Calculated properties

HSE06@PBE run on NaCl-type ILi, (110) surface, film thickness 8.4 Å finished: electron affinity = 1.84 eV [observed: ILi (Fm-3m): electron affinity = 1.4 eV]